First-principles data

Within transition-state theory on optB88-vdW//r2SCAN+rVV10, the reaction CH3O3S* + H2O → MeSO3H + OH* at a full inhibitor layer of methanesulfonic acid (bound by MeSO3H → CH3SO3* + ½ H2; 6.1 per nm²) on clean W(110) (lateral cell area 1.48 nm², under 10 Pa of gas) (remark: r2SCAN+rVV10 missed its lab check on layers' densities and losses; a higher saddle may lie on the way; a lower path may exist; the top comes before the co-reactant splits) is found to have a log10 of the reverse rate constant in s⁻¹ (250 °C) of 10.2 and a log10 of the reaction probability per collision (250 °C) of -10.4.

The reaction O-H* + MoCl5 → O-MoCl4* + HCl at a full inhibitor layer of trimethoxy(propyl)silane (bound by Si(nPr)(OMe)3 + H* → SiC5H13O2* + CH4O; 1.8 per nm²), less one molecule per cell, on TiN(111) capped by 1 ML O in the next-layer N positions, with one in three O bearing H (lateral cell area 1.62 nm², under 10 Pa of gas) was studied in transition-state theory on rev-vdW-DF2//r2SCAN+rVV10 (remark: not checked against measurements; each molecule is taken to wait as the bound ion; with estimated vibrations), where its log10 of the reverse rate constant in s⁻¹ (400 °C) equals 12.6, its Arrhenius activation energy of desorption of the gaseous product (400 °C) equals 0.58 eV, its log10 of the rate constant of desorption of the gaseous product in s⁻¹ (400 °C) equals 10.3 and its log10 of the reaction probability per collision (400 °C) equals 0.0.

Within transition-state theory on r2SCAN+rVV10, the reaction C4H11OSi* + H2O → SiMe3(OMe) + OH* at a full inhibitor layer of methoxytrimethylsilane (bound by SiMe3(OMe) → SiC4H11O* + ½ H2; 2.5 per nm²) on clean Ru(0001) (lateral cell area 1.57 nm², under 10 Pa of gas) (remark: this method missed its lab check on layers' densities and losses; some of the layer's molecules broke further as it was packed) is found to have a log10 of the reverse rate constant in s⁻¹ (250 °C) of 5.9, a Arrhenius activation energy of desorption of the gaseous product (250 °C) of 0.85 eV, a log10 of the prefactor of desorption of the gaseous product in s⁻¹ (250 °C) of 18.4, a log10 of the rate constant of desorption of the gaseous product in s⁻¹ (250 °C) of 10.2 and a log10 of the reaction probability per collision (250 °C) of -6.5.

Within transition-state theory on r2SCAN+rVV10, the reaction [C6H5N]H* + Hf(NEtMe)4 → [C6H5N]Hf(NEtMe)3* + HNEtMe (Hf(NEtMe)4 = tetrakis(ethylmethylamido)hafnium) at a full inhibitor layer of aniline (bound by aniline + OH* → C6H6N* + H2O; 4.2 per nm²), less one molecule per cell, on amorphous HfO2 with 6.7 OH/nm² (lateral cell area 1.19 nm², under 10 Pa of gas) (remark: not checked against measurements; one patch of a glass that a learned potential made; with estimated vibrations) is found to have a log10 of the reverse rate constant in s⁻¹ (250 °C) of 11.4, a Arrhenius activation energy of desorption of the gaseous product (250 °C) of 0.17 eV, a log10 of the prefactor of desorption of the gaseous product in s⁻¹ (250 °C) of 13.0, a log10 of the rate constant of desorption of the gaseous product in s⁻¹ (250 °C) of 11.3 and a log10 of the reaction probability per collision (250 °C) of -9.6.